trigonal InGa4AlN6 in P3, #143 was studied in WC, where its electron band mass equals 0.17 m_0. Within LDA, CdHg3Se3Te in Amm2 (remark: without LO-TO splitting) is found to have a highest optical phonon frequency at Γ of 184 cm^-1. Within vdW-DF, cubic TiIrCo4 in F-43m, #216 is found to have a magnetic moment per atom of 0.95 Bohr magnetons per atom. monoclinic Ag2HgSiSSe3 in Cm, #8 was studied in r2SCAN+D3(BJ), where its theoretical minimum vertical band gap equals 0.615 eV. orthorhombic HfZr5GaSb2 in Amm2, #38 (ε_biax = -3% in the (001) plane, all other strains zero) was studied in HISS+SOC, where its electronic DOS in a window of about ±0.2 eV centered on the Fermi energy equals 0.252 states/eV per atom. BaHfAsPO8 in Cm was studied in HSE06+BSE, where its exciton binding energy (lowest direct state) equals 1.602 eV, its lowest bright exciton energy equals 4.925 eV and its 589 nm refractive index with excitonic contributions included equals 1.807. Within r²SCAN, tetragonal SrTaO3 in I4/mcm, #140 is found to have a mass per unit volume of 8.043 g/cm3, an average nearest-neighbor distance of 2.162 Å, an a-axis lattice constant of 5.689 Å, a lattice parameter c of 8.078 Å and an average Ta-site bond length (6 nearest neighbors) of 2.019 Å. Within BEEF-vdW, LaCdPS in R-3m is found to have a hole conductivity effective mass (directional harmonic mean) of 0.870 m_0, a Voigt–Reuss–Hill shear modulus of 25.50 GPa, an E_VRH of 66.34 GPa, a second-order elastic constant C11 of 91.99 GPa and a second-order elastic constant C12 of 47.63 GPa. tetragonal Na2SiSTe2 in I4mm, #107 was studied in PET-OMat-S (machine-learned potential), where its volume equals 28.7 A^3/atom. Within HSE, ZnGa2SeTe3 in C2 is found to have a volume of 29.2 A^3/atom. Within HSE06+D3(BJ), SnS2 in R-3m (on the lattice of SnSe2) is found to have a theoretical band-gap energy of 2.10 eV. In the lab, unstrained SnS2 (CdI2 type, berndtite, P-3m1) shows a band gap of 2.2 eV. Within r²SCAN, Ta4MnRu in Pmmn is found to have a ΔEf of -0.18 eV/atom. Within r²SCAN, orthorhombic Ga7N3P3As in Imm2, #44 is found to have an a-axis lattice constant of 3.618 Å, a cell parameter along the b axis of 3.618 Å, a lattice parameter c of 34.91 Å, a mass per unit volume of 5.071 g/cm3 and an average nearest-neighbor distance of 2.165 Å. monoclinic Mg2Hf2Pt4SbAs3 in C2, #5 was studied in optPBE-vdW, where its ΔEf equals -0.78 eV/atom. hexagonal yttrium disilicide (+1% uniaxial strain parallel to [0001]) was studied in LDA+SOC, where its electronic DOS in a window of about ±0.2 eV centered on the Fermi energy equals 0.583 states/eV per atom and its ⟨vF⟩ equals 6.997 10⁵ m/s. Within MACE-MPA-0 (machine-learned potential), rhombohedral HfWCSi in R3m, #160 is found to have a second-order elastic constant C44 of 48.45 GPa, a Voigt-Reuss-Hill Poisson ratio ν_VRH of 0.306, a polycrystalline P-wave velocity of 4.322 km s⁻¹, a transverse elastic wave velocity in the polycrystal of 2.283 km s⁻¹ and an elastic-constant Debye temperature TD of 314.9 K. Within HSE, MgPb4SSe4 in I4/m (-0.5% biaxial strain in the (001) plane) is found to have an a-axis lattice constant of 9.406 Å, a lattice parameter c of 6.098 Å, a mass per unit volume of 7.394 g/cm3, an average nearest-neighbor distance of 2.807 Å, a d_min(S–first shell) of 2.888 Å and a first-shell S bond distance (max.) of 3.049 Å. SrPtO3 in P6322 was studied in r2SCAN+D3(BJ), where its ε(0) equals 9.2. hexagonal Hf2ReCo3 in P6_3/mmc, #194 was studied in LDA, where its volume equals 13.5 A^3/atom. Within r2SCAN-L, YLuAu6 in Pmm2 (+0.75% uniaxial strain along [001]) is found to have a theoretical band-gap energy of 0.00 eV. hexagonal SrHOCl in P6_3mc, #186 was studied in r2SCAN+D3(BJ), where its theoretical minimum vertical band gap equals 5.671 eV. orthorhombic CuC2N3 (copper(I) dicyanamide) in Cmcm, #63 (uniaxial ε_[001] = +2%, ε⊥ = 0) was studied in rev-vdW-DF2, where its electron band mass equals 0.38 m_0. tetragonal CrRh2Pb in I4/mmm, #139 (ε_biax = +2% in the (001) plane, all other strains zero) was studied in TM, where its reflectivity R(λ = 589 nm) equals 63.35 %, its real part of the complex refractive index at 589 nm equals 3.335, its optical constant k at λ = 589 nm equals 4.196, its real part of the complex refractive index at 193 nm equals 1.594 and its optical constant k at λ = 193 nm equals 2.186. monoclinic SrRuO3 (monostrontium ruthenate) in P2_1/m, #11 was studied in LDA (remark: without LO-TO splitting), where its highest optical phonon frequency at Γ equals 744 cm^-1.